Computed values

LAK on r2SCAN geometries predicts that an O atom (bonded to 1 In, 2 Ga and 1 Zn at 1.92 to 2.18 Å) in amorphous In-Ga-Zn oxide (In:Ga:Zn = 1:2:1) (defect-free, quenched sample 8) (remark: such values missed their lab check; a learned potential made the glass) has an electric quadrupole coupling constant C_Q of the O-17 nucleus of -1.27 MHz.
r2SCAN+rVV10//rev-vdW-DF2 predicts that the reaction SiCl* → Cl* + Si* on Si-terminated NiSi2(111) precovered with 15.6 Si per nm² (1.15 nm² cell) (remark: the same calculation in rev-vdW-DF2 missed its lab check on clean surfaces' barriers; the surface itself rearranges; the barrier may be too high, as the path starts above the reactants' lowest state) has an energy barrier for the surface reaction from the adsorbed initial state of 0.97 eV and a reverse reaction barrier with respect to separately adsorbed products of 0.76 eV.
r2SCAN-D4//ωB97X-D3(BJ) predicts that the gas-phase dissociative electron attachment e⁻ + Sc(NEtMe)2(OH) → Sc(NEtMe)2⁻ + OH (remark: not checked against measurements) has a thermochemical threshold at 0 K of 4.88 eV.
optB88-vdW on rev-vdW-DF2 geometries gives an ordered monolayer of the alcohol C12H26O (R-OH → RO* + H*, R = dodecyl, H* on a surface anion) on clean rutile SnO2 (110) surface (remark: this kind of calculation missed its lab check; sensitive to the slab's thickness; at one density or more, protons moved, so the layer isn't quite the equation's product) a packing density with the lowest energy per molecule among 2.33, 3.11 and 4.66 of 2.33 molecules/nm².
r2SCAN meta-GGA gives an In atom (bonded to 5 O; 2.67 Å from the defect) at interstitial H (charge -1; as H on metal; nearest metals In at 1.8 Å, In at 2.7 Å, Zn at 2.9 Å, In at 2.9 Å and Zn at 3.5 Å) in a-In-Zn-O (cation ratio In:Zn = 1:1) (remark: such values missed their lab check, which had only other elements; a learned potential made the glass; the structure isn't a minimum in HSE06; usually not the lowest form at this charge) a ¹¹⁵In nuclear quadrupole coupling constant (C_Q) of -222 MHz and a quadrupole asymmetry parameter η of 0.82.
HSE06 on r2SCAN geometries gives MgZnO2, Pmc2₁ phase, with 12.5% of Zn replaced by Nb (2.6 × 10^21 cm^-3) (ordered alloy, periodic neutral dopants, undoped r2SCAN lattice parameters, site sym. m, w/o SOC) (remark: not checked against measurements; the host is distorted throughout the cell; another form is close in energy, and other methods may prefer it; the conduction band edge is ill-defined) a shift upon doping of the lowest component of the split minority-spin CBM of -1.311 eV, a share of the minority-spin CBM spectral weight carried by the lowest split level of 49 %, a shift of the second-lowest minority-spin CBM-derived level upon doping of 1.303 eV and a CBM spectral weight in the second lowest of its split levels (minority spin) of 37 %.
HSE06 hybrid DFT predicts that Al on Zr's site next to Ta on Zr's site in monoclinic ZrO2 in P21/c (charge -1, spin 1/2, about C1 symmetry, nucleus: Zr with 7 O at 2.04 to 2.28 Å, 3.4 Å from the atom with the most spin) (remark: hardly checked against measurements for such a metal; the isotropic part lacks core polarization) has a ⁹¹Zr dipolar hyperfine term T (A∥ = a_iso + 2T) of 0.60 MHz.
r2SCAN-D4/SMD//B3LYP-D4 gives Si–Ge bond cleavage in SiH(OH)2-GeH3 (a cluster model of SiGe) by NH2O⁻ in aqueous solution (3 added explicit waters, c(etchant) = 1 mol/L, along the associative path) (remark: this method missed its lab check; the change with temperature is unreliable; ωB97M-V's barriers for Ge and SiGe are far above those from measured etch rates) a log10(k_Eyring/s⁻¹) per bond at 80 °C with 1 mol/L etchant of 6.5.